DD-r2SCAN + one-dimensional multiphonon theory with HSE06 coupling run on baddeleyite-type hafnia, Rh at the Hf position, total magnetization (μB): 1 for q = -2, 0 for q = -3, metastable minimum for q = -3 (remark: a lower electronic state was found; one vibration describes it poorly; depends on where the coupling is taken; such values missed their lab check badly, and real capture can be far faster) finished: σn (direct multiphonon, 300 K, q = -2) = 1.6e-20 cm²
r2SCAN + one-dimensional multiphonon theory with HSE06 coupling run on β-silicon nitride, vanadium at the Si position, spin-polarized, total moment 2 μB at charge state -1 and 3 μB at charge state -2 (remark: other routes probably dominate; such values missed their lab check badly, and real capture can be far faster) finished: σn (direct multiphonon, 300 K, q = -1) = 5.8e-21 cm²